{"formula": "cubic Al8As7Sb", "sg": "#216", "case": "C in an interstitial position (C_i), ordered alloy", "xc": "G0W0 from r2SCAN + r2SCAN relaxation energies", "remark": "a charge may not be stable; a lower state may be missing; not converged with the cell's size; not checked against measurements", "(-/2-) double acceptor level above the valence band [eV]": 1.80}
{"formula": "wurtzite AlN", "sg": "P63mc", "case": "vacancy of Al next to a vacancy of N, net spin 1 μB at charge +3 and 0 μB at charge +2, in a metastable form at charge +2", "xc": "DFT (r2SCAN)", "remark": "the spin is unsure; may be a broken-symmetry spin state; one charge would lose its carrier to a band; this method missed its lab check", "(3+/2+) triple donor level above the valence band [eV]": -0.19, "(3+/2+) triple donor level below the conduction band [eV]": 5.10}
{"formula": "t-HfO2", "case": "Ir at the Hf position (IrHf)", "xc": "hybrid DFT (HSE06)", "remark": "spin-orbit coupling matters here, and is left out; less sure for a partly filled d or f shell; the host's gap may be too narrow", "(-/3-) transition level above the valence band [eV]": 3.72, "(-/3-) transition level below the conduction band [eV]": 2.61}
{"formula": "wurtzite BeO", "case": "B at the Be position (BBe), overall spin moment 0 μB when the defect charge is -3, 1 μB when it is -4, metastable arrangement when it is -4", "xc": "HISS", "remark": "the same atoms are lower as another defect; an unsure charge correction; this method missed its lab check", "(3-/4-) transition level above the valence band [eV]": 9.97, "(3-/4-) transition level below the conduction band [eV]": 0.87}
{"formula": "an extra Ir atom in amorphous SrTiO3", "case": "mean over cells' lowest sites", "xc": "DFT (r2SCAN)", "remark": "not checked against measurements; a learned potential made the glass", "(3+/2+) triple donor level above the valence band [eV]": 1.48, "(2+/+) double donor level above the valence band [eV]": 1.61, "(+/-) transition level above the valence band [eV]": 2.54}
{"formula": "B4 OZn", "case": "Zn vacancy paired with F at the O position (VZn–FO), total spin moment of 2 μB in the +1 charge state and 1 μB in the 0 charge state", "xc": "DFT (r2SCAN)", "remark": "one charge would lose its carrier to a band; depends on the cell's size; this method missed its lab check", "(+/0) donor level above the valence band [eV]": -0.13, "(+/0) donor level below the conduction band [eV]": 1.39}
{"formula": "Rh_i in amorphous GeSe", "case": "ground-state site in each structural model, averaged over models", "xc": "DD-PBE0 on r2SCAN geometries", "remark": "not checked against measurements; a learned potential made the glass; charge or spin leaves the guest in some cells", "(0/-) acceptor level above the valence band [eV]": 0.70}
{"formula": "cubic SeZn", "case": "Sn at the Zn position (SnZn), total spin moment of 1 μB in the +1 charge state and 0 μB in the 0 charge state", "xc": "HISS", "remark": "this method missed its lab check", "(+/0) donor level above the valence band [eV]": 1.75, "(+/0) donor level below the conduction band [eV]": 1.12}
{"formula": "monoclinic BiSbTe3", "sg": "#10", "case": "Sn at the Sb position (SnSb), ordered alloy", "xc": "HSE06 + a hydrogenic model with r2SCAN's band mass", "remark": "an unsure finite-size correction; spin-orbit coupling matters here, and is left out; this method missed its lab check", "(0/-) acceptor level above the valence band [eV]": 0.00, "(0/-) acceptor level below the conduction band [eV]": 0.63}
{"formula": "Ni-for-P substitution in suspended monolayer black phosphorus", "xc": "r2SCAN+rVV10 + spin-orbit coupling", "remark": "depends on the cell's size; such values missed their lab check", "(+/0) donor level above the valence band [eV]": -0.29, "(+/0) donor level below the conduction band [eV]": 1.32, "(+1/0) transition level referenced to vacuum [eV]": -5.49}
{"formula": "cubic Dy2O3", "case": "Ag in an interstitial position (Ag_i)", "xc": "G0W0 from r2SCAN + r2SCAN relaxation energies", "remark": "a lower state may be missing; less sure for a partly filled d or f shell; the carriers may be the host's own; the host's gap may be too narrow; not converged with the cell's size; not checked against measurements", "(2+/+) double donor level above the valence band [eV]": 0.82}
{"formula": "α-GaN", "case": "Ga vacancy paired with Al at the Ga position (VGa–AlGa), overall spin moment 2 μB when the defect charge is +1, 3 μB when it is 0, metastable arrangement when it is +1", "xc": "DFT (r2SCAN)", "remark": "may be a broken-symmetry spin state; the spin is unsure; this method missed its lab check", "(+/0) donor level above the valence band [eV]": 0.02, "(+/0) donor level below the conduction band [eV]": 2.34}
{"formula": "Sc adatom on a freestanding 2H-MoSe2 monolayer", "xc": "r2SCAN+rVV10", "remark": "the same atoms are lower as another defect; such values missed their lab check", "(+/0) donor level above the valence band [eV]": 1.04, "(+/0) donor level below the conduction band [eV]": 0.53, "(+1/0) transition level referenced to vacuum [eV]": -4.54, "(0/-) acceptor level above the valence band [eV]": 1.74, "(0/-) acceptor level below the conduction band [eV]": -0.17, "(0/-1) transition level referenced to vacuum [eV]": -3.84}
{"formula": "C-type O3Sc2", "case": "F at the O position (FO), total spin moment of 0 μB in the +1 charge state and 1 μB in the 0 charge state", "xc": "DD-r2SCAN", "(+/0) donor level above the valence band [eV]": 5.86, "(+/0) donor level below the conduction band [eV]": 0.86}
{"formula": "cubic BN", "sg": "#216", "case": "Co at the B position (CoB), total spin moment of 1 μB in the +1 charge state and 2 μB in the 0 charge state", "xc": "HISS", "remark": "this method missed its lab check", "(+/0) donor level above the valence band [eV]": 1.11, "(+/0) donor level below the conduction band [eV]": 5.54}
{"formula": "monoclinic ZrO2", "sg": "P21/c", "case": "Sr on Zr's site next to Ta on Zr's site, in its lowest form at each charge", "xc": "DD-r2SCAN", "remark": "not checked against measurements", "(-/2-) double acceptor level above the valence band [eV]": 5.34, "dε(-1/-2)/dP, referenced to the VBM [meV/GPa]": 18, "d[EC − ε(-1/-2)]/dP [meV/GPa]": -16}
{"formula": "tetragonal AlInP2", "sg": "#115", "case": "Ag at the Al position (AgAl)", "xc": "DD-RSH-CAM", "remark": "less sure for a partly filled d or f shell; a charge may not be stable", "(2+/0) transition level above the valence band [eV]": 0.10, "(2+/0) transition level below the conduction band [eV]": 2.28}
{"formula": "orthorhombic O3PbZr", "case": "As at the O position (AsO), 4e Wyckoff site with mixed coordination by zirconium (2) and lead (2), ⟨d⟩ = 2.33 Å over all neighbours", "xc": "G0W0 from r2SCAN + r2SCAN relaxation energies", "remark": "the host's gap is unsure; not converged with the cell's size; not checked against measurements", "(5+/4+) transition level above the valence band [eV]": 1.98}
{"formula": "zircon (O4SiZr)", "case": "Mo in an interstitial position (Mo_i)", "xc": "DD-RSH-CAM", "remark": "a lower state may be missing; less sure for a partly filled d or f shell; a charge may not be stable; this method missed its lab check", "(5+/4+) transition level above the valence band [eV]": 2.87, "(5+/4+) transition level below the conduction band [eV]": 5.12, "(4+/3+) transition level above the valence band [eV]": 2.97, "(4+/3+) transition level below the conduction band [eV]": 5.02}
{"formula": "an adatom of Cl on free-standing monolayer WS2 (2H) under 2% biaxial tension", "xc": "rev-vdW-DF2", "remark": "such values missed their lab check", "(+/0) donor level above the valence band [eV]": -0.07, "(+/0) donor level below the conduction band [eV]": 1.52, "(+1/0) transition level referenced to vacuum [eV]": -5.94, "(0/-) acceptor level above the valence band [eV]": 0.88, "(0/-) acceptor level below the conduction band [eV]": 0.57, "(0/-1) transition level referenced to vacuum [eV]": -4.99}
{"formula": "theta-Al2O3", "sg": "C2/m", "case": "vacancy of O, on the O site with 3 Al neighbours at a mean 1.79 Å, net spin 0 μB at charge 0 and 1 μB at charge -1", "xc": "hybrid DFT (HSE06)", "(0/-) acceptor level above the valence band [eV]": 6.51, "(0/-) acceptor level below the conduction band [eV]": 0.07}
{"formula": "4H-CSi", "sg": "#186", "case": "C self-interstitial paired with Mg at the Si position (C_i–Mg_Si), quasi-cubic (k) Si site, total magnetic moment 0 μB for q = +2 and 1 μB for q = +1, metastable configuration for q = +2", "xc": "DD-r2SCAN", "remark": "it has rearranged away from the named sites; the same atoms are lower as another defect", "(2+/+) double donor level above the valence band [eV]": 0.43, "(2+/+) double donor level below the conduction band [eV]": 3.08}
{"formula": "tetragonal Al2AsSb", "sg": "#115", "case": "Pd at the Al position (PdAl), ordered alloy", "xc": "DD-RSH-CAM", "remark": "spin-orbit coupling matters here, and is left out; less sure for a partly filled d or f shell; a charge may not be stable", "(-/2-) double acceptor level above the valence band [eV]": 1.32, "(-/2-) double acceptor level below the conduction band [eV]": 0.10}
{"formula": "hafnon (HfO4Si)", "case": "Fe at the Hf position (FeHf), most favourable atomic arrangement for each defect charge", "xc": "DD-r2SCAN", "remark": "not checked against measurements", "(-/2-) double acceptor level above the valence band [eV]": 4.97, "dε(-1/-2)/dP, referenced to the VBM [meV/GPa]": 44, "d[EC − ε(-1/-2)]/dP [meV/GPa]": -20}